DFT results

- Co2ZrSi2 in I4/mmm, +1.5% biaxial strain in the (001) plane: GGA-PBEsol density of states at the Fermi level 0.619 states/eV per atom, energy relative to the unstrained cell 6.631 meV/atom, mean in-plane stress, positive in tension 4.902 GPa
- GeMoSi7W3 in Imm2, orthorhombic: PBE+rVV10L density of states within about 0.4 eV of the Fermi level 0.137 states/eV per atom
- β-GaSe in P6_3/mmc, hexagonal, +2.4% biaxial strain in the (0001) plane: CHGNet 0.3.0+D3(BJ) (machine-learned potential) energy relative to the unstrained cell 6.402 meV/atom, mean in-plane stress, positive in tension 1.688 GPa
- ordered Ge0.5Sn0.5 in Fm-3m, cubic: rSCAN volume 24 Å³ per atom
- BiGaMn2Pt2 in R3m, rhombohedral, spins alternating (10-10) planes: GGA-PBEsol magnetic moment 0.0 μB per atom
- SnTaTe4, ultrathin sheet: GGA-PBE mean distance to the nearest neighbour 2.838 Å, height between the outermost atoms 3.490 Å, lattice constant a 3.804 Å, lattice constant b 7.445 Å, mean distance from the Te site to its 3 nearest neighbours 2.918 Å
- ordered Ba0.75Sr0.25O in Pm-3m, cubic: GGA-PBE volume 21 Å³ per atom
- GaMn3 in P2_1/m, monoclinic: r²SCAN (remark: doubtful: the run may have ended in a false, metastable or unconverged electronic or spin state) magnetic moment 0.0 μB per atom; vs lab value: GaMn3 (D0_22, I4/mmm): saturation moment per atom = 0.1 μB